Simulation summary

Calculations on RuSiO5 in P4/nmm with r2SCAN+rVV10 yield a ΔH_f of -1.60 eV/atom.
With DFT (r2SCAN), we obtain for CrNi2Ga2 in P-3m1 a ΔH_f of -0.18 eV/atom.
Calculations on Hf2PNS in P21/m with r2SCAN+rVV10 yield a ΔH_f of -1.65 eV/atom.
With r2SCAN+rVV10, we obtain for K2MoO3(O2) in P1 (no spin) a ΔH_f of -1.93 eV/atom.
With DFT (r2SCAN), we obtain for ZnAlGeN3 in P21 a ΔH_f of -0.75 eV/atom.
Calculations on ordered ZnSnAs1.5P0.5 in P1 with r2SCAN+rVV10 yield a ΔH_f of -0.25 eV/atom.
With r2SCAN+rVV10, we obtain for MoGeBi in Pm a ΔH_f of 0.01 eV/atom.
Calculations on LaTiAs2 in P-3m1 with r2SCAN+rVV10 yield a ΔH_f of -1.20 eV/atom.